DFT results

formula & symmetry & functional & result \\
\hline
MoVN2 & R-3m & optB88-vdW & density of states within about 0.2 eV of the Fermi level 0.898 states/eV per atom; mean Fermi velocity 3.361 10⁵ m/s \\
Sc3CoC4 & Immm & DFT (PBEsol) & density of states within about 0.2 eV of the Fermi level 0.381 states/eV per atom \\